Computed values

PBEsol run on Sn2Pt3(001) surface in No. 62, 8.8 Å film (remark: doubtful) finished: density of states within about 0.2 eV of the Fermi level = 0.592 states/eV per atom
HSE06 run on Fe3W2P(10-10) surface in No. 194, 8.2 Å film finished: density of states within about 0.2 eV of the Fermi level = 0.420 states/eV per atom, spin polarisation near the Fermi level = 5.00 %, largest spin moment on one atom = 3.125 μB
HSE06 run on AlZn2MgCa(100) surface in No. 119, 8.4 Å film finished: density of states within about 0.2 eV of the Fermi level = 0.479 states/eV per atom
r2SCAN run on Ag2Zn2Sn in P4/mbm finished: density of states within about 0.2 eV of the Fermi level = 0.298 states/eV per atom